DFT results

At the hybrid DFT (HSE06) level, SrPt2SbGe (space group P4/nmm) shows a mean density of states in a window of roughly ±0.2 eV centred on EF of 0.387 states/eV per atom.
According to DFT (r2SCAN), CoFe2Ni2Pd3 (space group R3m) has a mean density of states in a window of roughly ±0.2 eV centred on EF of 0.926 states/eV per atom, a spin polarization near the Fermi level of -66.60 % and a largest local magnetic moment (spin contribution) of 3.141 Bohr magnetons.
At the r²SCAN+D3(BJ)-ATM level, Ag4AlAu4 (space group Cm) (biaxial ε∥ = +2%, (001) plane) shows a mean density of states in a window of roughly ±0.2 eV centred on EF of 0.279 states/eV per atom, an E_strain of 3.559 meV/atom and an average in-plane stress (tensile positive) of 1.528 GPa.
At the hybrid DFT (HSE06) level, tetramanganese nitride (space group Pm-3m) (under uniaxial strain of -0.8% in the [111] direction) shows a mean density of states in a window of roughly ±0.2 eV centred on EF of 0.516 states/eV per atom, a spin polarization near the Fermi level of -82.15 % and a largest local magnetic moment (spin contribution) of 4.181 Bohr magnetons. When unstrained Mn4N (perovskite type, Pm-3m) is measured, the ordered moment is 0.9 μB (for Mn, Mn(f) site, antiparallel to Mn(e)).
According to DFT (PBEsol), trinickel silicide (space group Pm-3m) (biaxial ε∥ = +2%, (110) plane) has a mean density of states in a window of roughly ±0.2 eV centred on EF of 0.572 states/eV per atom, an avg. Fermi velocity vF of 1.482 10⁵ m/s, an E_strain of 11.45 meV/atom and an average in-plane stress (tensile positive) of 8.621 GPa.
According to mTASK, Ir4LiMgSn4 (space group Pmm2) (biaxial ε∥ = -1.5%, (001) plane) has a mean density of states in a window of roughly ±0.2 eV centred on EF of 0.331 states/eV per atom.
At the r²SCAN+D3(BJ) level, Ag2S3 (space group R-3m) (under an applied pressure of 7.5 GPa) shows a mean density of states in a window of roughly ±0.2 eV centred on EF of 0.387 states/eV per atom.
According to DFT (PBEsol), CuMg2Zr (space group I4/mmm) has a mean density of states in a window of roughly ±0.2 eV centred on EF of 0.484 states/eV per atom.